Computed values

[TASK] (110)-oriented cubic ZrAu2Ga surface (space group Fm-3m, no. 225), 11.6 Å film: electron work function = 4.18 eV
[r²SCAN] monoclinic Mg6AuZn (space group C2/m, no. 12), Au-site Pt, 1 in 4: N(E) within ~0.4 eV of EF = 0.303 states/eV per atom
[LDA] tetragonal Ag15In4Sn (space group P4/mmm, no. 123), neutral vacant In site (site 2 of 2), 40-atom cell: N(E) within ~0.4 eV of EF = 0.306 states/eV per atom
[LDA] Mo3S5Te, two-dimensional structure (remark: doubtful): electron affinity = 3.73 eV
[r2SCAN+SOC] Sc4Ge2O (space group I4/mmm), In substituting for Ge, 1 in 10: N(E) within ~0.4 eV of EF = 0.741 states/eV per atom
[LDA] monoclinic Cs2SnBrClI2 (space group C2/m, no. 12): energy of mixing ΔE_mix (reference states: Cs2SnCl2I2 and Cs2SnBr2I2, both in space group I4/mmm) = 2.766 meV/atom
[r²SCAN] monoclinic CaAl2SiO6 (space group Cc, no. 9), Al-site Ni (6-fold site), 1 in 8: energy of substitution = 6.37 eV
[LDA] CsHgBrI2 (space group P21/m) (remark: doubtful: it includes the strain energy of another functional's geometry): heat of formation = -1.17 eV per atom